formula; space group; system; theory; remark; result
F_i in amorphous InGaZnO4 with a low mass density of 5.24 g/cm³; -; site where it relaxes to a fluoride ion in charge state -1, F coordinated to two In atoms at 2.16 and 2.18 Å, E_F at the CBM, relative to ½F2; DFT-HSE06; "a learned potential made the glass; not checked against measurements; one site in one model"; E^f (q = -1) -3.34 eV
gas-phase dissociative ionization e⁻ + MnCp(CO)2(NH3) → MnCp(CO)(NH3)⁺ + CO + 2 e⁻; -; -; ωB97M-V//ωB97X-D3(BJ); "not checked against measurements; a ground state's spin is unsure"; thermochemical onset at 0 K 6.65 eV
monoclinic ZrO2; -; C-Sc pair (C_O–Sc_Zr), charge 0, spin 1/2, on the O site with 3 Zr at a mean 2.09 Å, about C1 symmetry, nucleus: O with 1 C at 1.41 Å, 1 Sc at 2.12 Å and 2 Zr at 2.14 to 2.76 Å, 1.41 Å from the atom with the most spin; DD-PBE0 on HSE06 geometries; this charge is never the stable one; "isotropic ¹⁷O hyperfine constant A_iso -7.25 MHz; electron–nuclear dipolar coupling constant T for ¹⁷O (A∥ = A_iso + 2T) -15.1 MHz; e²qQ/h for ¹⁷O -7.69 MHz; local spin population from Voronoi analysis 0.091 electrons"
wurtzite GaN; P63mc; Li on Ga's site next to interstitial Li, charge +1, spin 1, about Cs symmetry, nucleus: Li with 3 N at 1.96 to 2.04 Å, 1 Li at 2.09 Å and 4 Ga at 2.43 to 2.63 Å, part of the defect, 1.96 Å from the atom with the most spin; r2SCAN on HSE06 geometries; -; "⁷Li isotropic hyperfine coupling constant 2.43 MHz; dipolar HFCC A_dip of ⁷Li (A∥ = A_iso + 2A_dip) 1.72 MHz; nuclear quadrupole coupling constant of lithium-7 -0.26 MHz; local spin population from Voronoi analysis 0.024 electrons"
isolated slab with 6 metal-atom layers built from bulk P42/nmc HfO2 in the (101) orientation; -; indexed on a 3.6 × 3.6 × 5.2 Å cell, with 2 H2O taken up on each face, doped with 2 N for O and 1 O vacancy per 45 Å² cell, dopants in the outermost cation layer at the face with the lower vacuum level before doping; r2SCAN+rVV10; "not checked against measurements; the doped film is only metastable"; "mean cation-only coordination number of N 4; mean N bond distance 2.110 Å; average atoms-in-molecules (AIM) charge on nitrogen -1.69 e; mean number of cations bound to NH3 1; mean bond length of NH3 2.31 Å; mean Bader charge of NH3 0.08 e"
gas-phase abstraction Co(EtCp)2 + CH3 → Co(cyclo[C(CH2CH2)CHCHCHCH])(EtCp) + CH4; -; -; ωB97M-V//ωB97X-D3(BJ); this method missed its lab check on activation energies; Δ‡H at 298 K (triplet PES, referenced to separated reactants) 51.7 kJ mol⁻¹
α-cristobalite SiO2(101) with 4.9 single silanols per nm²; -; "band of the Hf-O stretch of OH bonded to Hf (mixed with the bend of OH bonded to Hf; the lower in wavenumber of 2 such; one mode per cell) at the reacting site before the step O-Hf(C5H5)(OH)2* + H2O → O-Hf(OH)3* + CpH (earlier: HfCp(NMe2)3 binds at O-H and loses NMe2 as HNMe2, then H2O replaces the grafted group's NMe2 with OH, releasing HNMe2 (twice)), 1.6 nm² cell"; r2SCAN+rVV10; "not checked against measurements; less sure, as it couples to atoms that were held"; IR intensity per cell from the dynamic dipole normal to the surface 0.9 km/mol
Mg adatom on single-layer 1T-PtSe2; -; -; r2SCAN+rVV10; this method missed its lab check on barriers; activation energy for adatom hopping along the easiest direction 0.292 eV
amorphous InGaO_x (In/Ga = 1/5); -; "Ga atom (neighbours O at 1.90, 1.91 and 1.93 Å; H at 1.54 Å; nearest metal Ga at 2.86 Å; 1.54 Å from the defect) at interstitial H (charge -1; as H on metal; nearest metals Ga at 1.5 Å, Ga at 3.0 Å, Ga at 3.0 Å, Ga at 3.2 Å and Ga at 3.3 Å)"; HSE06 ΔSCF on r2SCAN geometries; "not checked against measurements; a learned potential made the glass; usually not the lowest form at this charge; without the cell's charged background, about 0.2 eV higher per unit of positive charge"; Ga 2p core-level shift (CLS) from the mean Ga binding energy in the pristine film -0.21 eV
Si; Fd-3m; platinum impurity on silicon site at an intrinsic (vacancy-type) Frank partial dislocation, Burgers vector 1/3⟨111⟩, line along ⟨110⟩, fault plane (111), core structure: 5/7 ring, with every atom fourfold, one defect per 15.4 Å of line; HSE06 on r2SCAN geometries; not checked against measurements; ε(0/-1) − E_VBM in the bulk 0.88 eV
amorphous InGaO_x (In/Ga = 1/2); -; O atom (bonded to 1 In and 2 Ga at 1.82 to 2.11 Å), quenched, defect-free, sample ID 4; HSE06 on r2SCAN geometries; "such values missed their lab check; a learned potential made the glass"; NQCC C_Q for ¹⁷O 5.84 MHz
Si4O5N2/Si(001) interface; -; "O atom (bonded to 3 Si at 1.75 to 1.85 Å; 0.1 Å from the defect's centre; 0.3 Å into the amorphous Si4O5N2 from the interface) at an N vacancy (charge +1; 0.4 Å into the amorphous Si4O5N2 from the interface) in a stack"; r2SCAN ΔSCF on HSE06 geometries; "atoms' shifts narrowly missed their lab check; one small model of the interface; atoms move off their sites"; defect-induced shift in the O 1s binding energy of the same atom 1.87 eV
InAlP2; P-4m2; Zr on In's site; DFT-r2SCAN; -; "number of unpaired electrons (q = +1) 0.0; number of unpaired electrons (q = 0) 1"
gaseous dmp; -; name: 3-dimethylaminopropyl radical; binary-encounter-Bethe (BEB) theory on G0W0 levels//ωB97X-D3(BJ); this method missed its lab check; total electron ionization (EI) cross-section maximum 17.3 Å²
H adatom on Ir(211) at an initial EtCp coverage of 2.2 nm⁻²; -; 1.82 nm² surface supercell; rev-vdW-DF2; this method missed its lab check on clean surfaces; H2(g)-referenced formation energy -0.63 eV
the gas-phase dissociative ionization e⁻ + Nb(O)Et3 → Nb(O)Et2 + C2H5⁺ + 2 e⁻; -; -; ωB97M-V//ωB97X-D3(BJ); not checked against measurements; thermochemical onset at 0 K 10.63 eV
ScAl; Pm-3m; Au diffusion by exchange with a vacancy, Sc-site substitutional–vacancy pair, vacancy also on the Sc site; PBEsol on r2SCAN geometries; "not checked against measurements; the whole cell distorts, so it may depend on the cell's size; an upper bound; activation energies built on it missed their lab check"; "activation energy for migration in three dimensions 1.28 eV; energy of the highest solute–vacancy exchange transition state above the lowest-energy solute–vacancy pair 0.84 eV"
insertion SiBr4(g) + SiHCl(g) → SiHBrClSiBr3(g); -; -; ωB97X-D3(BJ); -; "Si···Br separation in the product after cleavage of this bond 3.62 Å; Mayer bond index for the cleaved Si-Br bond in the product 0.03; Si-Si distance (new bond in the product) 2.31 Å; Si-Si Mayer bond order (new bond in the product) 0.90; new Si–Br bond length in the product 2.20 Å; Si–Br Mayer bond order in the product (new bond) 1.19"
amorphous GaZnO_x (Ga/Zn = 5/1); -; "Ga atom (bonded to 5 O; 2.84 Å from the defect) at interstitial H (charge -1; as a hydroxyl; nearest metals Ga at 2.5 Å, Ga at 2.8 Å, Ga at 2.8 Å, Ga at 2.8 Å and Zn at 3.2 Å)"; DFT-r2SCAN; "such values missed their lab check; a learned potential made the glass; metals trap two of the electrons"; "gallium-71 quadrupolar coupling C_Q 7.2 MHz; asymmetry parameter η of the electric field gradient tensor 0.79"
amorphous Si3N4 with 4.3 NH2 and 4.3 NH per nm²; -; "etch step (*N)SiF3 + HF(g) + HF(g) → *NH + HF(g) + SiF4(g) (HF breaking the last Si-N back bond, with a second HF as the proton's relay; once the site has reacted with 2 HF), Si site with initial d(Si–F) = 1.58, 1.58, 1.58 Å and d(Si–N) = 1.67 Å, 1.16 nm² supercell"; transition-state theory on HSE06-D3(BJ)//r2SCAN+rVV10; "r2SCAN+rVV10 missed its lab check on barriers; a higher saddle may lie on the way; its edge-sharing tetrahedra may be unusually reactive; one patch of a glass that a learned potential made; one site of one small amorphous model; the products lie above the transition state; the surface is metastable, as it has a lower form"; "log10 of the surface reaction rate constant in s⁻¹ at 25 °C, from the adsorbed state -13.7; log10 of the surface reaction rate constant in s⁻¹ at 250 °C, from the adsorbed state -2.8; log10 of the surface reaction rate constant in s⁻¹ at 600 °C, from the adsorbed state 3.1"
Ge–N bond cleavage in GeF3-NH2 (a cluster model of an oxidized germanium nitride surface) by HCl in aqueous solution; -; associative reaction path, 1 M etchant as a preformed complex, 3 added explicit waters; LC-ωPBE-D3(BJ)/SMD//B3LYP-D4; this method missed its lab check; Gibbs free energy change from the separated reactants to the product complex at 25 °C -84.4 kJ mol⁻¹
gas-phase dissociation Nb(iPr)F4 → Nb(iPr)F3 + F; -; -; ωB97M-V//ωB97X-D3(BJ); not checked against measurements; bond dissociation energy at 0 K 5.34 eV
oxygen vacancy near the a-La2O3/a-SiO2 interface; -; 0.8 Å into the amorphous La2O3 from interface 2, total charge +1, reaction: H in the O vacancy → the vacancy + H on a nearby anion; HISS; "one path at one site in one model; not checked against measurements"; "ΔE‡ (forward) 1.62 eV; energy of the transition state relative to the final state 0.59 eV; energy of the final state relative to the initial state 1.03 eV"
amorphous In-Ga-Zn oxide (In:Ga:Zn = 1:4:1); -; "O atom (bonded to 1 In and 2 Ga; to 3 Ga without the defect; 3.27 Å from the defect) at an O vacancy holding one H (charge -1; as H on metal; the missing O was bonded to 3 Ga; nearest metals Ga at 1.5 Å, Ga at 2.1 Å, Ga at 2.4 Å, Ga at 3.7 Å and Ga at 3.8 Å)"; HSE06 on r2SCAN geometries; "such values missed their lab check; a learned potential made the glass; metals trap two of the electrons, and in HSE06 such forms are almost never as stable as charge +1"; NQCC C_Q for ¹⁷O 5.68 MHz